Computed values

AlFeGe (space group P42/mmc), Co_Fe center, substitution level 1/8 / r2SCAN / density of states within about 0.4 eV of the Fermi level: 0.597 states/eV per atom
Zr3MgN (space group Cmcm) / PBEsol / density of states within about 0.4 eV of the Fermi level: 0.660 states/eV per atom
CrPdO4 (space group I41md), Mo_Cr center, substitution level 1/4 / PBEsol / density of states within about 0.4 eV of the Fermi level: 0.478 states/eV per atom / spin polarisation near the Fermi level: 34.98 % / net spin moment of the cell: 6.434 μB / largest spin moment on one atom: 1.720 μB
UBiTe (space group P4/nmm), neutral U-on-Bi antisite, 24-atom cell / PBEsol / density of states within about 0.4 eV of the Fermi level: 2.256 states/eV per atom / spin polarisation near the Fermi level: 70.45 % / net spin moment of the cell: 18.86 μB / largest spin moment on one atom: 2.438 μB
SrHfSb2 (space group R-3m) / SCAN+rVV10 / density of states within about 0.4 eV of the Fermi level: 0.214 states/eV per atom
Rh8Sr3B6 (space group Fmmm) / HSE12s / density of states within about 0.4 eV of the Fermi level: 0.213 states/eV per atom
SnVHf10Sb4 (space group C2), P_Sb center, substitution level 1/8 / optB86b-vdW / density of states within about 0.4 eV of the Fermi level: 0.816 states/eV per atom
Ni5Pd3PtFe3 (space group Pm), Fe_Pd[0] center (next to 4 Fe, 3 Ni, 3 Pd and 2 Pt), 24 atoms per supercell / HSE06 / density of states within about 0.4 eV of the Fermi level: 0.249 states/eV per atom / spin polarisation near the Fermi level: -26.18 % / net spin moment of the cell: 34.79 μB / largest spin moment on one atom: 3.615 μB
ZrTaSi (space group P4/nmm), neutral Ta vacancy, 24-atom cell / rev-vdW-DF2 / density of states within about 0.4 eV of the Fermi level: 0.580 states/eV per atom
Zn2Cu2Mg3P4 (space group P-3m1), C_P center (3-fold site), substitution level 1/12 / HSE06 / density of states within about 0.4 eV of the Fermi level: 0.082 states/eV per atom
PdTi5 (space group P4/mmm), Ti_Pd[0] center, 24 atoms per supercell / HSE06 / density of states within about 0.4 eV of the Fermi level: 0.989 states/eV per atom
CuIrCa2N (space group P4/mmm), V_N[0] center, 30 atoms per supercell / HSE06 / density of states within about 0.4 eV of the Fermi level: 0.289 states/eV per atom
Sc3HfPd4 (space group R-3m) / AM05 / density of states within about 0.4 eV of the Fermi level: 0.792 states/eV per atom
Al2ZnLaSi (space group I4mm) / r2SCAN / density of states within about 0.4 eV of the Fermi level: 0.429 states/eV per atom
WTa4C2N3 (space group P3m1), V_W[0] center, 40 atoms per supercell / r2SCAN+SOC / density of states within about 0.4 eV of the Fermi level: 0.371 states/eV per atom
GaNi14Mo (space group P4/mmm), Cu_Ni center (site 1 of 5), substitution level 1/28 / r2SCAN / density of states within about 0.4 eV of the Fermi level: 0.958 states/eV per atom / spin polarisation near the Fermi level: -53.48 % / net spin moment of the cell: 11.06 μB / largest spin moment on one atom: 0.965 μB
W3Fe4Ga (space group Pmmm) / PBEsol (remark: doubtful) / density of states within about 0.4 eV of the Fermi level: 0.847 states/eV per atom / spin polarisation near the Fermi level: 37.21 % / shear modulus (Hill average): 84.99 GPa / Young's modulus (Hill average): 229.3 GPa / highest zone-centre vibration of the computed cell: 277.1 cm⁻¹ / largest spin moment on one atom: 1.799 μB
Au6In5Bi (space group R32) / HSEsol / density of states within about 0.4 eV of the Fermi level: 0.304 states/eV per atom
cubic titanium(III) fluoride, Zr_Ti center, substitution level 1/8 / r2SCAN (remark: doubtful: the run may have ended in a false, metastable or unconverged electronic or spin state) / density of states within about 0.4 eV of the Fermi level: 0.497 states/eV per atom / spin polarisation near the Fermi level: 99.95 %
TiNbMo2 (space group P4/mmm), Pb substituting for Mo, 1 in 16 / r2SCAN-L / density of states within about 0.4 eV of the Fermi level: 1.082 states/eV per atom
Mg2IrCuO6 (space group R3) / PBEsol / density of states within about 0.4 eV of the Fermi level: 0.583 states/eV per atom
Al3PtTa2 (space group R-3m), Pt_Ta[0] center, 24 atoms per supercell / r2SCAN / density of states within about 0.4 eV of the Fermi level: 0.407 states/eV per atom
Ga3Co2Sr (space group Cmcm), Fe_Co center, substitution level 1/8 / PBEsol (remark: doubtful: it relaxed to a cell whose proportions differ from the given one's by over 8%) / density of states within about 0.4 eV of the Fermi level: 0.736 states/eV per atom / spin polarisation near the Fermi level: -9.03 % / net spin moment of the cell: 2.203 μB / largest spin moment on one atom: 1.746 μB
CoNb2Si2 (space group C2/m) / HSE06 / density of states within about 0.4 eV of the Fermi level: 0.356 states/eV per atom
In3AgPdIrY3 (space group P3) / PBEsol / density of states within about 0.4 eV of the Fermi level: 0.548 states/eV per atom
Zn4YMg (space group P6/mmm), Sn_Mg center, substitution level 1/6 / r2SCAN+D3(BJ) / density of states within about 0.4 eV of the Fermi level: 0.409 states/eV per atom
LaRuPd2Al4 (space group R-3m) / HSEsol / density of states within about 0.4 eV of the Fermi level: 0.324 states/eV per atom
NiAuSb (space group F-43m), B_i[0] center, 24 atoms per supercell / PBEsol / density of states within about 0.4 eV of the Fermi level: 0.473 states/eV per atom
Zr2V3W (space group R-3m), neutral Zr vacancy, 24-atom cell / HSE06 / density of states within about 0.4 eV of the Fermi level: 1.004 states/eV per atom
BaPtPd2Ga4 (space group R-3m), neutral Pd-on-Ga antisite (4-fold site), 32-atom cell / SG4 / density of states within about 0.4 eV of the Fermi level: 0.397 states/eV per atom
Zn2Ag3La (space group P6/mmm), Ag_Zn[0] center, 36 atoms per supercell / r2SCAN+SOC / density of states within about 0.4 eV of the Fermi level: 0.544 states/eV per atom
Ga2Au8Mg (space group P-1) / r2SCAN (remark: doubtful) / density of states within about 0.4 eV of the Fermi level: 0.243 states/eV per atom